Calculated properties

- Ca6AlSbO2 [Fm-3m, No. 225]: r2SCAN formation energy -1.70 eV per atom
- BaMo2As2 (barium molybdenum arsenide) [Cmcm, No. 63]: r2SCAN volume 21.5 Å³ per atom